Calculated properties

1. cyclo[C(C(C)(CH₃))CHCC(C)CHCH]* → cyclo[C(C(C)(CH₂))CHCC(C)CHCH]* + H* on Ru(101̄1): harmonic transition-state theory on RPBE//rev-vdW-DF2 log10 kf(200 °C) in s⁻¹ 4.0, log10 kf(300 °C) in s⁻¹ 5.6, log10 kf(400 °C) in s⁻¹ 6.7, log₁₀(k_−1/s⁻¹), reverse step, per site with θ = 1 for each reacting adsorbate, T = 300 °C 7.6
2. reaction Mo(CH2CHCH2)(Cp)* → Mo(Cp)* + CH2CHCH2* on Mo(111): harmonic transition-state theory on RPBE//rev-vdW-DF2 (remark: the barrier may be too low, as DFT didn't follow the whole path) log10 kf(200 °C) in s⁻¹ 8.5, log10 kf(300 °C) in s⁻¹ 9.2, log10 kf(400 °C) in s⁻¹ 9.8, log₁₀(k_−1/s⁻¹), reverse step, per site with θ = 1 for each reacting adsorbate, T = 300 °C 0.3